Simulation summary

H-terminated Si(100)-(2×1) with one H per dimer atom, reaction Si-H* + SiCl4 → Si-SiCl3* + HCl (ligand exchange on a hydrogen-ended surface), in-plane supercell area 1.18 nm² by r2SCAN+rVV10 => zero-point energy correction to the activation energy from the adsorbed state -0.07 eV, ZPE correction to the transition state energy, referenced to the separated reactants -0.06 eV, ZPE(adsorbed state before reaction) − ZPE(separated reactants) 0.01 eV, ZPE contribution to the overall reaction energy, with reactants and products both at infinite separation -0.05 eV
Si(001)-(2×1)-H surface with SB steps (rebonded), reaction H* + H* → H2(g) (recombinative desorption) at the two atoms of the upper terrace's last dimer (Ge-H and Ge-H), in-plane supercell area 4.73 nm² by r2SCAN+rVV10 => ZPE correction to Ea -0.12 eV, ZPE contribution to the reaction energy, taken to the separated products -0.14 eV
otherwise clean InP(001)-2×4 with mixed dimers, reaction C2H5* + H* → C2H6(g) (recombinative desorption) at the two atoms of one dimer (In-C2H5 and P-H), 2.77 nm² cell by r2SCAN+rVV10 (remark: the surface rearranged as it relaxed) => ZPE correction to Ea -0.08 eV, ZPE contribution to the reaction energy, taken to the separated products 0.07 eV
low-cristobalite SiO2(101) with 4.9 single silanol groups per square nanometre, reaction O-Hf(OMe)3* + H2O → O-Hf(OH)(OMe)2* + MeOH (co-reactant's ligand exchange; following O-H* + Hf(OMe)4 → O-Hf(OMe)3* + MeOH; the grafted Hf is bonded to one O and one OH of the surface), in-plane supercell area 1.63 nm² by r2SCAN+rVV10 => zero-point energy correction to the activation energy from the adsorbed state -0.10 eV, ZPE correction to the transition state energy, referenced to the separated reactants 0.00 eV, ZPE(adsorbed state before reaction) − ZPE(separated reactants) 0.10 eV, ZPE contribution to the overall reaction energy, with reactants and products both at infinite separation 0.05 eV
Cl-terminated Ge(100)-(2×1) (one Cl per dimer atom), etch step (*Ge)2(*GeCl)GeCl + H2O(g) + H2O(g) → (*Ge)2(*GeCl)Ge(OH) + HCl(g) + H2O(g) (H2O replacing Cl, with a second H2O as the proton's relay), A_cell = 1.28 nm² by r2SCAN+rVV10 (remark: the saddle may be that of another motion) => ZPE correction to the activation energy from the adsorbed state -0.06 eV, zero-point energy correction to the TS energy with respect to the isolated reactants 0.09 eV
a-HfO2 with 6.7 F/nm², ligand transfer F* + SnCl4 → Cl* + SnFCl3, which hands Cl to a top Hf atom (originally bonded to 5 F and 1 O), 1.19 nm² slab cell by r2SCAN+rVV10 (remark: one patch of a glass that a learned potential made; the surface is metastable, as it has a lower form) => zero-point correction to the activation barrier from the adsorbed state 0.00 eV, ZPE correction to the transition-state energy (vs. separated reactants) 0.03 eV, ZPE correction to E_ads before reaction 0.03 eV, ZPE(separated products) − ZPE(separated reactants) 0.00 eV
pristine Pt(111) surface, etch step NF3(g) → F (on 1 Pt) + NF2 (on 1 Pt) (NF3 breaking its N-F bond), 1.07 nm² slab cell by r2SCAN+rVV10 (remark: its electronic state is in doubt) => zero-point correction to the activation barrier from the adsorbed state -0.04 eV, ZPE correction to the transition-state energy (vs. separated reactants) -0.02 eV, ZPE correction to E_ads before reaction 0.02 eV, ZPE correction to the reaction energy (separated reactants → product) -0.02 eV
α-Al2O3(0001), hydroxylated, 15.3 bridging OH groups/nm², reaction O-SiMe3* + TiCl4 → O-TiCl3* + SiMe3Cl (inhibitor's displacement; following O-H* + SiMe3(NMe2) → O-SiMe3* + HNMe2; the grafted Si is bonded to one O of the surface), in-plane supercell area 1.37 nm² by r2SCAN+rVV10 (remark: other bonds change too) => zero-point energy correction to the activation energy from the adsorbed state -0.02 eV, ZPE correction to the transition state energy, referenced to the separated reactants 0.00 eV, ZPE contribution to the overall reaction energy, with reactants and products both at infinite separation 0.00 eV
pristine Ru(0001) surface, reaction W(CO)5* → W(CO)4* + CO* (further dissociation; following W(CO)6 → W(CO)5* + CO*; the grafted W is bonded to four Ru of the surface), in-plane supercell area 1.01 nm² by r2SCAN+rVV10 (remark: the saddle may be that of another motion) => zero-point correction to the activation barrier (from an intermediate) 0.01 eV
H-passivated 4H-SiC(0001), reaction Al(CH3)3(g) + H* → Al(CH3)2* + CH4(g) (exchange with a surface group; the two bonds swap partners) at a surface Si atom, in-plane supercell area 0.98 nm² by r2SCAN+rVV10 => zero-point energy correction to the activation energy from the adsorbed state 0.01 eV, ZPE correction to the transition state energy, referenced to the separated reactants 0.04 eV, ZPE(adsorbed state before reaction) − ZPE(separated reactants) 0.02 eV, ZPE contribution to the overall reaction energy, with reactants and products both at infinite separation 0.08 eV
clean GaN(11-20), reaction Sc (adatom) + Ga (top layer) → Sc (top layer) + Ga (adatom) (an adatom's exchange into the top layer), 1.14 nm² cell by r2SCAN+rVV10 => zero-point correction to the activation barrier (from an intermediate) -0.01 eV, zero-point vibrational contribution to the energy of reaction 0.02 eV
pristine Mo(110) surface, reaction W(CO)5* → W(CO)4* + CO* (further dissociation; following W(CO)6 → W(CO)5* + CO*; the grafted W is bonded to four Mo of the surface), in-plane supercell area 1.12 nm² by r2SCAN+rVV10 => zero-point correction to the activation barrier (from an intermediate) -0.02 eV
pristine CoSi2(111) with its top three atomic layers stacked Si/Co/Si, etch step NF3(g) → F (on 1 Si) + NF2 (near the surface, with no covalent bond to it) (NF3 breaking its N-F bond), 1.10 nm² slab cell by r2SCAN+rVV10 => zero-point correction to the activation barrier from the adsorbed state -0.04 eV, ZPE correction to the transition-state energy (vs. separated reactants) -0.04 eV, ZPE correction to E_ads before reaction 0.01 eV
(01-12) InF3, ligand transfer F* + HCl → Cl* + HF, which hands Cl to a top In atom (originally bonded to 6 F), 1.17 nm² slab cell by r2SCAN+rVV10 => zero-point correction to the activation barrier from the adsorbed state -0.02 eV, ZPE correction to the transition-state energy (vs. separated reactants) 0.04 eV, ZPE correction to E_ads before reaction 0.05 eV, ZPE(separated products) − ZPE(separated reactants) 0.04 eV
amorphous InGaZnO4 with 6.9 OH/nm², reaction O-H* + O-ZnEt* → (O)2Zn* + C2H6 (later ligand exchange; following O-H* + ZnEt2 → O-ZnEt* + C2H6; the grafted Zn is bonded to two O of the surface), in-plane supercell area 1.16 nm² by r2SCAN+rVV10 (remark: one patch of a glass that a learned potential made) => ZPE correction to Ea -0.13 eV
α-AlF3(01-12) plus one AlF3 unit, ligand transfer F* + BCl3 → Cl* + BFCl2, which hands Cl to the added Al atom (originally bonded to 5 F; already with 2 Cl in place of as many F), 1.92 nm² slab cell by r2SCAN+rVV10 => zero-point correction to the activation barrier from the adsorbed state -0.02 eV, ZPE correction to the transition-state energy (vs. separated reactants) 0.01 eV, ZPE correction to E_ads before reaction 0.03 eV